- diffusion of the interstitial Cl along the (11-22) twin boundary in WC-type TaN: RPBE (remark: not checked against measurements; the defect's lowest form includes an antisite, and might come apart; some host atoms leave their sites in the lowest form) minimum migration barrier over directions, relative to the bulk value -3.25 eV, migration barrier in the easiest direction minus the bulk's, plus the segregation energy -11.75 eV